First-principles data

According to GW (G0W0 from PBE), wurtzite aluminum antimonide (+1.5% shear strain between [1-100] and [0001]) has a calculated lowest direct bandgap of 1.618 eV. As measured, AlSb (F-43m) has a smallest direct gap of 2.22 eV (single crystal, 300 K, p-type, electroreflectance).
At the SevenNet-0 (machine-learned potential) level, FeV3 [Fm-3m] shows a wavenumber of the lowest-lying optical phonon at the Brillouin zone centre (negative if imaginary) of 74.70 cm⁻¹.
At the GGA-PBE level, an isolated sheet of VO2 (vanadium dioxide) shows a net magnetization of 0.33 Bohr magnetons per atom.
According to GGA-PBE, PbSi4C5 [R3m] has an average volume per atom of 11.9 Å³/atom.